formula  space group  case  experiment  method  calculated Eg [eV]
Cl2 O1 Se1  P21/m, #11  at 1 GPa  -  HSE06+D3(BJ)  3.80
C34H16  P21/c, #14  -2.25% equibiaxial strain in (001), other strain components zero  -  HSE06+D3  1.95
KBaP  F-43m  +2.4% biaxial strain in the (110) plane, other dimensions held  -  HSE06 hybrid DFT  1.66
Al6 Co4 Ni1 Rh1  Imm2, #44  uniaxial [001] strain of +1%  -  HSE06 hybrid DFT  0.00
Al5 Ir1 Ti4  P4/mmm, #123  -  -  r2SCAN+SOC  0.00
Hg1 Se1 Sn4 Te4  I4mm, #107  -  -  HSEsol  0.00
Bi4 O8 Pb1 Sr1  Cm, #8  at the lattice parameters of BaSrBi4O8  -  DFT-LDA  2.04
D03 Cu3Sn  -  -  Cu3Sn (phase not stated): band gap 0 eV (a metal, no gap)  HSE06 hybrid DFT  0.00